DFT results

* GaEt3 adsorbed on fluorinated bixbyite Y2O3(111), with 3.1 bridging F per nm², coverage 0.52 × 10¹⁴ cm⁻², molecular state: r2SCAN+rVV10 shortest C-Y bond length between adsorbate and surface 2.85 Å, shortest Ga-O bond length between adsorbate and surface 1.96 Å, largest Ga-C bond length change, adsorbed minus free molecule 0.095 Å